Calculated properties

According to r2SCAN + Boltzmann transport with a constant relaxation time, CsCl-type AgCd (cell and coordinates from the r²SCAN meta-GGA) (remark: this method missed its lab check on Hall coefficients for a constant mean free path; the lattice has imaginary phonons at 295 K in one or more functionals; the mean Hall coefficient's sign depends on the scattering that is assumed) has an ordinary RH at 295 K (low-field limit, negative if electron-like) of -0.081 ×10⁻¹⁰ m³/C.
According to LAK + Boltzmann transport with a constant mean free path, BNb5Si3 (P63/mcm, No. 193) (cell and coordinates from the r²SCAN meta-GGA) (remark: the same calculation in r2SCAN missed its lab check; the mean Hall coefficient's sign depends on the scattering that is assumed) has an ordinary Hall coefficient R0 at 295 K in a weak field parallel to a (negative for electron-like carriers) of -1.20 ×10⁻¹⁰ m³/C, a RH (ordinary, B → 0, B ∥ c, T = 295 K, negative if electron-like) of 4.40 ×10⁻¹⁰ m³/C and a directional mean of the ordinary Hall coefficient for ωcτ ≪ 1 at 295 K (RH < 0 for electrons) of 0.668 ×10⁻¹⁰ m³/C.
According to r2SCAN + Boltzmann transport with a constant relaxation time, Li2Tl (Cmcm, No. 63) (r2SCAN-optimized geometry with lattice parameters a < c < b) (remark: this method missed its lab check on Hall coefficients for a constant mean free path) has an ordinary Hall coefficient R0 at 295 K in a weak field parallel to a (negative for electron-like carriers) of 1.48 ×10⁻¹⁰ m³/C, an ordinary Hall coefficient for B ∥ b and ωcτ ≪ 1 at 295 K (RH < 0 for electrons) of 0.866 ×10⁻¹⁰ m³/C, a RH (ordinary, B → 0, B ∥ c, T = 295 K, negative if electron-like) of 1.09 ×10⁻¹⁰ m³/C and a directional mean of the ordinary Hall coefficient for ωcτ ≪ 1 at 295 K (RH < 0 for electrons) of 1.15 ×10⁻¹⁰ m³/C.
At the r2SCAN with spin–orbit coupling + Boltzmann transport with a constant mean free path level, Nb3B4 (Immm) (r2SCAN structure, axes a < b < c) (remark: the same calculation in r2SCAN missed its lab check) shows an ordinary Hall coefficient R0 at 295 K in a weak field parallel to a (negative for electron-like carriers) of -2.48 ×10⁻¹⁰ m³/C, an ordinary Hall coefficient for B ∥ b and ωcτ ≪ 1 at 295 K (RH < 0 for electrons) of -0.076 ×10⁻¹⁰ m³/C, a RH (ordinary, B → 0, B ∥ c, T = 295 K, negative if electron-like) of -1.33 ×10⁻¹⁰ m³/C and a directional mean of the ordinary Hall coefficient for ωcτ ≪ 1 at 295 K (RH < 0 for electrons) of -1.30 ×10⁻¹⁰ m³/C.
According to HSE06 + Boltzmann transport with a constant mean free path, Ir3Li (Imm2, No. 44) (r2SCAN-optimized geometry with lattice parameters a < c < b) (remark: the same calculation in r2SCAN missed its lab check) has an ordinary Hall coefficient R0 at 295 K in a weak field parallel to a (negative for electron-like carriers) of 1.80 ×10⁻¹⁰ m³/C, an ordinary Hall coefficient for B ∥ b and ωcτ ≪ 1 at 295 K (RH < 0 for electrons) of 0.662 ×10⁻¹⁰ m³/C, a RH (ordinary, B → 0, B ∥ c, T = 295 K, negative if electron-like) of 2.09 ×10⁻¹⁰ m³/C and a directional mean of the ordinary Hall coefficient for ωcτ ≪ 1 at 295 K (RH < 0 for electrons) of 1.52 ×10⁻¹⁰ m³/C.
According to r2SCAN + Boltzmann transport with a constant relaxation time, AlC3Ta4 MAX phase (cell and coordinates from the r²SCAN meta-GGA) (remark: this method missed its lab check on Hall coefficients for a constant mean free path) has an ordinary Hall coefficient R0 at 295 K in a weak field parallel to a (negative for electron-like carriers) of -8.36 ×10⁻¹⁰ m³/C, a RH (ordinary, B → 0, B ∥ c, T = 295 K, negative if electron-like) of -1.77 ×10⁻¹⁰ m³/C and a directional mean of the ordinary Hall coefficient for ωcτ ≪ 1 at 295 K (RH < 0 for electrons) of -6.17 ×10⁻¹⁰ m³/C.
According to r2SCAN + Boltzmann transport with a constant mean free path, B4LaOs4 (P42/n, No. 86) (cell and coordinates from the r²SCAN meta-GGA) (remark: this method missed its lab check) has an ordinary Hall coefficient R0 at 295 K in a weak field parallel to a (negative for electron-like carriers) of 4.05 ×10⁻¹⁰ m³/C, a RH (ordinary, B → 0, B ∥ c, T = 295 K, negative if electron-like) of 2.31 ×10⁻¹⁰ m³/C and a directional mean of the ordinary Hall coefficient for ωcτ ≪ 1 at 295 K (RH < 0 for electrons) of 3.47 ×10⁻¹⁰ m³/C.
According to PBEsol + Boltzmann transport with a constant mean free path, LuPtSi (Pnma, No. 62) (r²SCAN meta-GGA geometry, axes labelled c, a, b from longest to shortest) (remark: the same calculation in r2SCAN missed its lab check; so anisotropic that a polycrystal's value can lie far from the mean) has an ordinary Hall coefficient R0 at 295 K in a weak field parallel to a (negative for electron-like carriers) of 4.21 ×10⁻¹⁰ m³/C, an ordinary Hall coefficient for B ∥ b and ωcτ ≪ 1 at 295 K (RH < 0 for electrons) of -0.085 ×10⁻¹⁰ m³/C, a RH (ordinary, B → 0, B ∥ c, T = 295 K, negative if electron-like) of 2.83 ×10⁻¹⁰ m³/C and a directional mean of the ordinary Hall coefficient for ωcτ ≪ 1 at 295 K (RH < 0 for electrons) of 2.32 ×10⁻¹⁰ m³/C.
At the HSE06 + Boltzmann transport with a constant mean free path level, Y2Mo3Si4 (P21/c) (r2SCAN structure, axes c < a < b) (remark: the same calculation in r2SCAN missed its lab check) shows a directional mean of the ordinary Hall coefficient for ωcτ ≪ 1 at 295 K (RH < 0 for electrons) of -24.0 ×10⁻¹⁰ m³/C.
According to PBEsol + Boltzmann transport with a constant relaxation time, B7WY3 (Cmcm, No. 63) (r2SCAN-optimized geometry with lattice parameters a < c < b) (remark: the same calculation in r2SCAN missed its lab check on Hall coefficients for a constant mean free path) has an ordinary Hall coefficient R0 at 295 K in a weak field parallel to a (negative for electron-like carriers) of -44.3 ×10⁻¹⁰ m³/C, an ordinary Hall coefficient for B ∥ b and ωcτ ≪ 1 at 295 K (RH < 0 for electrons) of -61.6 ×10⁻¹⁰ m³/C, a RH (ordinary, B → 0, B ∥ c, T = 295 K, negative if electron-like) of -1.18 ×10⁻¹⁰ m³/C and a directional mean of the ordinary Hall coefficient for ωcτ ≪ 1 at 295 K (RH < 0 for electrons) of -35.7 ×10⁻¹⁰ m³/C.
According to r2SCAN + Boltzmann transport with a constant relaxation time, Al12Re (Im-3, No. 204) (cell and coordinates from the r²SCAN meta-GGA) (remark: this method missed its lab check on Hall coefficients for a constant mean free path) has an ordinary RH at 295 K (low-field limit, negative if electron-like) of 8.31 ×10⁻¹⁰ m³/C.
According to PBEsol + Boltzmann transport with a constant relaxation time, CuNi2Ti (Pmmn, No. 59) (r2SCAN-optimized geometry with lattice parameters a < c < b) (remark: the same calculation in r2SCAN missed its lab check on Hall coefficients for a constant mean free path; so anisotropic that a polycrystal's value can lie far from the mean) has an ordinary Hall coefficient R0 at 295 K in a weak field parallel to a (negative for electron-like carriers) of 3.87 ×10⁻¹⁰ m³/C, an ordinary Hall coefficient for B ∥ b and ωcτ ≪ 1 at 295 K (RH < 0 for electrons) of -0.193 ×10⁻¹⁰ m³/C, a RH (ordinary, B → 0, B ∥ c, T = 295 K, negative if electron-like) of 0.701 ×10⁻¹⁰ m³/C and a directional mean of the ordinary Hall coefficient for ωcτ ≪ 1 at 295 K (RH < 0 for electrons) of 1.46 ×10⁻¹⁰ m³/C.
According to r2SCAN + Boltzmann transport with electron-phonon scattering, CsCl-type LaTl (remark: this method missed its lab check on Hall coefficients for a constant mean free path) has an ordinary RH at 295 K (low-field limit, negative if electron-like) of -9.07 ×10⁻¹⁰ m³/C and a μ_Hall (T = 295 K, e-ph scattering only) of 16 cm² V⁻¹ s⁻¹.
At the r2SCAN + Boltzmann transport with a constant mean free path level, Ca3Pb (Pm-3m, No. 221) (cell and coordinates from the r²SCAN meta-GGA) (remark: this method missed its lab check; its Fermi surface is small, so slight doping could change this greatly; it has a gap, or nearly one, in some functional, so may be no metal; the lattice has imaginary phonons at 295 K in one or more functionals; the bands' parts of the mean Hall coefficient nearly cancel, so unequal scattering could change even its sign) shows an ordinary RH at 295 K (low-field limit, negative if electron-like) of -175 ×10⁻¹⁰ m³/C.
According to PBEsol + Boltzmann transport with a constant relaxation time, As2CoZr6 (P-62m, No. 189) (cell and coordinates from the r²SCAN meta-GGA) (remark: the same calculation in r2SCAN missed its lab check on Hall coefficients for a constant mean free path; so anisotropic that a polycrystal's value can lie far from the mean) has an ordinary Hall coefficient R0 at 295 K in a weak field parallel to a (negative for electron-like carriers) of -1.29 ×10⁻¹⁰ m³/C, a RH (ordinary, B → 0, B ∥ c, T = 295 K, negative if electron-like) of 3.15 ×10⁻¹⁰ m³/C and a directional mean of the ordinary Hall coefficient for ωcτ ≪ 1 at 295 K (RH < 0 for electrons) of 0.190 ×10⁻¹⁰ m³/C.
At the r2SCAN + Boltzmann transport with a constant mean free path level, BaNb4O6 (P4/mmm, No. 123) (cell and coordinates from the r²SCAN meta-GGA) (remark: this method missed its lab check; the bands' parts of the mean Hall coefficient nearly cancel, so unequal scattering could change even its sign) shows an ordinary Hall coefficient R0 at 295 K in a weak field parallel to a (negative for electron-like carriers) of -1.19 ×10⁻¹⁰ m³/C, a RH (ordinary, B → 0, B ∥ c, T = 295 K, negative if electron-like) of -0.118 ×10⁻¹⁰ m³/C and a directional mean of the ordinary Hall coefficient for ωcτ ≪ 1 at 295 K (RH < 0 for electrons) of -0.835 ×10⁻¹⁰ m³/C.
At the HSE06 + Boltzmann transport with a constant relaxation time level, hexagonal AlPdY (cell and coordinates from the r²SCAN meta-GGA) (remark: the same calculation in r2SCAN missed its lab check on Hall coefficients for a constant mean free path; may not be converged; so anisotropic that a polycrystal's value can lie far from the mean) shows an ordinary Hall coefficient R0 at 295 K in a weak field parallel to a (negative for electron-like carriers) of 2.17 ×10⁻¹⁰ m³/C, a RH (ordinary, B → 0, B ∥ c, T = 295 K, negative if electron-like) of 0.484 ×10⁻¹⁰ m³/C and a directional mean of the ordinary Hall coefficient for ωcτ ≪ 1 at 295 K (RH < 0 for electrons) of 1.61 ×10⁻¹⁰ m³/C.
According to LAK + Boltzmann transport with a constant relaxation time, Al9Co2 (P21/c, No. 14) (r²SCAN geometry, a < b < c setting) (remark: the same calculation in r2SCAN missed its lab check on Hall coefficients for a constant mean free path; so anisotropic that a polycrystal's value can lie far from the mean) has a directional mean of the ordinary Hall coefficient for ωcτ ≪ 1 at 295 K (RH < 0 for electrons) of 1.75 ×10⁻¹⁰ m³/C.
At the LAK + Boltzmann transport with a constant mean free path level, TiP-type AsHf (cell and coordinates from the r²SCAN meta-GGA) (remark: the same calculation in r2SCAN missed its lab check) shows an ordinary Hall coefficient R0 at 295 K in a weak field parallel to a (negative for electron-like carriers) of -13.5 ×10⁻¹⁰ m³/C, a RH (ordinary, B → 0, B ∥ c, T = 295 K, negative if electron-like) of -7.43 ×10⁻¹⁰ m³/C and a directional mean of the ordinary Hall coefficient for ωcτ ≪ 1 at 295 K (RH < 0 for electrons) of -11.5 ×10⁻¹⁰ m³/C.
At the PBEsol + Boltzmann transport with a constant mean free path level, H4Li4Rh (I4/m, No. 87) (cell and coordinates from the r²SCAN meta-GGA) (remark: the same calculation in r2SCAN missed its lab check; a component's sign depends on the scattering that is assumed) shows an ordinary Hall coefficient R0 at 295 K in a weak field parallel to a (negative for electron-like carriers) of -0.413 ×10⁻¹⁰ m³/C, a RH (ordinary, B → 0, B ∥ c, T = 295 K, negative if electron-like) of -8.00 ×10⁻¹⁰ m³/C and a directional mean of the ordinary Hall coefficient for ωcτ ≪ 1 at 295 K (RH < 0 for electrons) of -2.94 ×10⁻¹⁰ m³/C.
At the LAK + Boltzmann transport with a constant mean free path level, CaGaN (P4/nmm, No. 129) (cell and coordinates from the r²SCAN meta-GGA) (remark: the same calculation in r2SCAN missed its lab check; so anisotropic that a polycrystal's value can lie far from the mean) shows an ordinary Hall coefficient R0 at 295 K in a weak field parallel to a (negative for electron-like carriers) of -8.17 ×10⁻¹⁰ m³/C, a RH (ordinary, B → 0, B ∥ c, T = 295 K, negative if electron-like) of -1.47 ×10⁻¹⁰ m³/C and a directional mean of the ordinary Hall coefficient for ωcτ ≪ 1 at 295 K (RH < 0 for electrons) of -5.94 ×10⁻¹⁰ m³/C.
At the r2SCAN + Boltzmann transport with a constant relaxation time level, FeB-type NiY (crystal structure from r²SCAN, cell edges b, c, a in order of increasing length) (remark: this method missed its lab check on Hall coefficients for a constant mean free path; a component's sign depends on the scattering that is assumed; so anisotropic that a polycrystal's value can lie far from the mean) shows an ordinary Hall coefficient R0 at 295 K in a weak field parallel to a (negative for electron-like carriers) of 2.08 ×10⁻¹⁰ m³/C, an ordinary Hall coefficient for B ∥ b and ωcτ ≪ 1 at 295 K (RH < 0 for electrons) of -1.40 ×10⁻¹⁰ m³/C, a RH (ordinary, B → 0, B ∥ c, T = 295 K, negative if electron-like) of 3.16 ×10⁻¹⁰ m³/C and a directional mean of the ordinary Hall coefficient for ωcτ ≪ 1 at 295 K (RH < 0 for electrons) of 1.28 ×10⁻¹⁰ m³/C.
According to r2SCAN + Boltzmann transport with electron-phonon scattering, GeSc (Cmcm, No. 63) (cell edges c, a, b in order of increasing length) (remark: this method missed its lab check on Hall coefficients for a constant mean free path; so anisotropic that a polycrystal's value can lie far from the mean) has an ordinary Hall coefficient R0 at 295 K in a weak field parallel to a (negative for electron-like carriers) of -0.525 ×10⁻¹⁰ m³/C, an ordinary Hall coefficient for B ∥ b and ωcτ ≪ 1 at 295 K (RH < 0 for electrons) of 4.67 ×10⁻¹⁰ m³/C, a RH (ordinary, B → 0, B ∥ c, T = 295 K, negative if electron-like) of 10.7 ×10⁻¹⁰ m³/C, a directional mean of the ordinary Hall coefficient for ωcτ ≪ 1 at 295 K (RH < 0 for electrons) of 4.96 ×10⁻¹⁰ m³/C and a phonon-limited μH at 295 K (from directional averages) of 23 cm² V⁻¹ s⁻¹.
According to PBEsol + Boltzmann transport with a constant mean free path, tetragonal NbRu (cell and coordinates from the r²SCAN meta-GGA) (remark: the same calculation in r2SCAN missed its lab check; the lattice has imaginary phonons at 295 K in one or more functionals; the mean Hall coefficient's sign depends on the scattering that is assumed) has an ordinary Hall coefficient R0 at 295 K in a weak field parallel to a (negative for electron-like carriers) of -0.425 ×10⁻¹⁰ m³/C, a RH (ordinary, B → 0, B ∥ c, T = 295 K, negative if electron-like) of -0.503 ×10⁻¹⁰ m³/C and a directional mean of the ordinary Hall coefficient for ωcτ ≪ 1 at 295 K (RH < 0 for electrons) of -0.451 ×10⁻¹⁰ m³/C.